Simulation summary

[PBEsol ΔSCF on r2SCAN+rVV10 geometries] O(2×1)/Mo(110) with threefold-hollow adsorption at θ_O = 0.5, surface Mo atom (bonded to 2 O and 10 Mo, and to O of the adsorbate; 1.1 Å below the adsorbate-free surface's top heavy atom) beside intact adsorbed EtOH, 0.89 nm⁻² coverage: Mo 3d5/2 core-level binding energy (CLBE, Fermi-level reference, aligned to one measured peak) = 228.33 eV, Mo 3d5/2 CLS relative to the substrate component = 0.43 eV